Calculated properties

Calculations on the reaction Si-O + HBr → Si-Br + H-O of one molecule with one Si-O bond in non-crystalline SiO₂ (for one representative 1.62 Å Si–O bond, attacked Si coordinated by 4 O, leaving O by 2 Si, Si–O–Si angle 128°) with r²SCAN+rVV10 (remark: not checked against measurements; a learned potential made the glass) yield an E(pre-reaction complex) − E(empty glass) − E(free molecule) of 0.62 eV. With r²SCAN on r²SCAN+rVV10 geometries, we obtain for the reaction Si-Si + H2 → Si-H + H-Si of one molecule with one Si-Si bond in amorphous hydrogenated silicon carbide (a-SiC:H) containing 42 at.% hydrogen (Si₄₀C₄₄H₆₀ model) (at one 2.29 Å bond picked for a low transition state, with the attacked Si bonded to 2 C and 2 Si, and the leaving Si to 1 H, 2 C and 1 Si at angles of 94°, 107° and 116° to the bond) (remark: not checked against measurements; the glass is a bond-switching model) an E(pre-reaction complex) − E(empty glass) − E(free molecule) of 0.22 eV. With rev-vdW-DF2 on r²SCAN+rVV10 geometries, we obtain for the reaction Si-O + HBr → Si-Br + H-O of one molecule with one Si-O bond in Si₂₇C₁₈O₄₅H₅₄ model of porous organosilicate glass (SiCOH) with two methyls for every three silicon atoms (for one representative 1.61 Å Si–O bond, attacked Si coordinated by 4 O, leaving O by 2 Si, Si–O–Si angle 143°) (remark: not checked against measurements; the glass is a bond-switching model) an E(pre-reaction complex) − E(empty glass) − E(free molecule) of -0.38 eV. With r²SCAN on r²SCAN+rVV10 geometries, we obtain for the reaction Si-C + HF → Si-F + H-C of one molecule with one Si-C bond in amorphous SiOCN containing 11 atomic percent hydrogen (modeled as Si₄₀O₄₀N₁₈C₁₀H₁₄) (single site chosen for a low-energy product: bond length 1.98 Å, Si under attack with 3 O and 1 C neighbors, departing C with 2 H and 2 Si neighbors and angles to the bond of 101°, 102° and 140°) (remark: not checked against measurements; the glass is a bond-switching model) an E(pre-reaction complex) − E(empty glass) − E(free molecule) of -0.40 eV. Calculations on the reaction Si-H + HCl → Si-Cl + H2 of one molecule with one Si-H bond in a-SiCN:H (39 at.% H, Si₃₆N₂₂C₂₈H₅₄) (single representative site, d(Si–H) = 1.49 Å, attacked Si coordination: 2 H + 2 C, leaving H coordination: 1 Si) with PBE0-D3(BJ) on r²SCAN+rVV10 geometries (remark: not checked against measurements; the glass is a bond-switching model) yield an E(pre-reaction complex) − E(empty glass) − E(free molecule) of -0.62 eV. With r²SCAN+rVV10, we obtain for the reaction B-N + H2O → B-OH + H-N of one molecule with one B-N bond in amorphous SiBCN containing 8 atomic percent hydrogen (modeled as Si₂₈B₂₄N₅₄C₈H₁₀) (reaction at one typical bond 1.51 Å long, with 2 N and 1 C around the attacked boron and 1 B and 2 Si around the outgoing nitrogen, whose remaining bonds lie 124° and 140° from the reacting bond) (remark: not checked against measurements; the glass is a bond-switching model; this glass's gap and easiest reactions may be those of defects) an E(pre-reaction complex) − E(empty glass) − E(free molecule) of -0.57 eV. Calculations on the reaction Si-N + H2 → Si-H + H-N of one molecule with one Si-N bond in amorphous silicon nitride with 20 at.% incorporated H (SiN:H, simulated as Si₄₄N₆₂H₂₆) (one scissile bond of 1.88 Å selected for a low-lying transition state, with 4 N around the target Si and 3 Si around the leaving N, whose other bonds are at 119° and 129° to it) with r²SCAN+rVV10 (remark: not checked against measurements; the glass is a bond-switching model; counted from a lower form of the glass) yield an E(pre-reaction complex) − E(empty glass) − E(free molecule) of 0.28 eV. Calculations on the reaction Si-O + H2 → Si-H + H-O of one molecule with one Si-O bond in non-crystalline HfSiO₄ (scission of one typical 1.65 Å bond, first shell of attacked Si: 4 O, of departing O: 1 Si + 2 Hf, O-centered angles involving this bond 95° and 127°) with rev-vdW-DF2 on r²SCAN+rVV10 geometries (remark: not checked against measurements; a learned potential made the glass; the search is unsure in glasses with a metal) yield an E(pre-reaction complex) − E(empty glass) − E(free molecule) of -0.03 eV.